Calculated properties

* rock-salt GaTe [Fm-3m], (110) surface, 6.1 Å film: HSE06 hybrid DFT (remark: doubtful: it includes the strain energy of another functional's geometry) surface energy 0.43 J/m²
* OsHCl6 [C2/m], Mn substituting for Os, 1 in 4: PBEsol+SOC (remark: doubtful: the moment doesn't fit the electron count, so bands are partly filled on this k-mesh) net spin moment of the cell 1.174 μB, largest spin moment on one atom 2.635 μB, largest orbital moment on one atom, in size 0.125 μB